formula & space group & system & functional & near-Fermi-level density of states (DOS, window half-width ≈ 0.2 eV) [states/eV per atom] \\
\hline
Ti$_{2}$Nb$_{2}$CN$_{3}$ & No. 10 & in the Nb$_{2}$Mo$_{2}$CN$_{3}$ lattice & HSE06 & 0.377 \\
In$_{2}$B$_{2}$N$_{2}$SbAs & No. 8 & - & vdW-DF-cx & 0.103 \\